scalar-relativistic ωB97M-V gives an isolated pair of neutral Nb and Ta atoms (lowest electronic state found, head-on collision, by centre-of-mass energy) (remark: not checked against measurements) a distance of closest approach (at 300 eV) of 0.932 Å, a distance of closest approach (at 1000 eV) of 0.702 Å and a distance of closest approach (at 3000 eV) of 0.519 Å. scalar-relativistic PBE0 predicts that an isolated pair of neutral Se and Sr atoms (lowest electronic state found, head-on collision, by centre-of-mass energy) (remark: not checked against measurements) has a distance of closest approach (at 1000 eV) of 0.620 Å and a distance of closest approach (at 3000 eV) of 0.4375 Å. scalar-relativistic CCSD(T) gives an isolated system of one neutral potassium atom and one neutral ruthenium atom (lowest state identified, atoms colliding head-on, vs. initial relative kinetic energy) (remark: not checked against measurements; less sure, as one determinant describes the pair poorly) a distance of closest approach (at 3 eV) of 1.784 Å. scalar-relativistic CCSD(T) predicts that an isolated pair of neutral Na and Xe atoms (lowest electronic state found, head-on collision, by centre-of-mass energy) (remark: not checked against measurements) has a distance of closest approach (at 1 eV) of 2.446 Å, a distance of closest approach (at 3 eV) of 2.098 Å, a distance of closest approach (at 10 eV) of 1.723 Å, a distance of closest approach (at 30 eV) of 1.367 Å, a distance of closest approach (at 100 eV) of 1.019 Å and a distance of closest approach (at 300 eV) of 0.773 Å.